tetragonal MoRhPt (I4mm), neutral Pt vacancy (V_Pt), 27 atoms per supercell, pure elements as reference by MACE-MPA-0 (machine-learned potential) → defect formation energy 2.47 eV
rhombohedral Cd6HgSe7 (R3m), neutral Se vacancy (V_Se) (site 4 of 7), 42 atoms per supercell, pure elements as reference by HSE (remark: doubtful: it includes the strain energy of another functional's geometry) → defect formation energy 3.08 eV
monoclinic InGa3Al4As8 (C2), neutral Al-on-Ga antisite defect (Al_Ga) (site 1 of 2), 32 atoms per supercell, pure elements as reference by HSE (remark: doubtful: it includes the strain energy of another functional's geometry) → defect formation energy -0.35 eV
cubic ScMnFe4 (F-43m), neutral Sc-on-Fe antisite defect (Sc_Fe), 24 atoms per supercell, pure elements as reference by DFT-LDA (remark: doubtful: it includes the strain energy of another functional's geometry) → defect formation energy -0.30 eV
orthorhombic Ba2Ga3Si (Fmmm), neutral Ga vacancy (V_Ga) (site 1 of 2), 24 atoms per supercell, pure elements as reference by HSE (remark: doubtful: it includes the strain energy of another functional's geometry) → defect formation energy 2.12 eV
tetragonal ZrIrIn5 (P4/mmm), neutral In vacancy (V_In) (12-fold site), 28 atoms per supercell, pure elements as reference by MACE-MPA-0 (machine-learned potential) → defect formation energy 0.70 eV
TiMnIrGe (F-43m), neutral Ir vacancy, 32-atom cell, from the pure elements by GGA-PBEsol → defect formation energy 1.72 eV
triclinic Nb4Ru5Ir (P-1), neutral Ir-on-Nb antisite defect (Ir_Nb) (12-fold site), 30 atoms per supercell, pure elements as reference by r²SCAN → defect formation energy 0.80 eV
rhombohedral Y8PtSe3S4 (R-3m), neutral Se-on-S antisite defect (Se_S) (site 1 of 2), 64 atoms per supercell, pure elements as reference by HSE (remark: doubtful: it includes the strain energy of another functional's geometry) → defect formation energy 0.19 eV
C15 ScIr2, neutral Ir-on-Sc antisite defect (Ir_Sc), Ir-rich limit, 24-atom supercell by r²SCAN → defect formation energy 1.36 eV
tetragonal LaIrGe2Si (I4mm), neutral Ge-on-Si antisite defect (Ge_Si), 25 atoms per supercell, pure elements as reference by r2SCAN+D3(BJ) → defect formation energy 0.14 eV
tetragonal Rb5Hg19 (I4/m), neutral Rb vacancy (V_Rb) (17-fold site), Rb-rich limit, 24-atom supercell by r²SCAN → defect formation energy 1.63 eV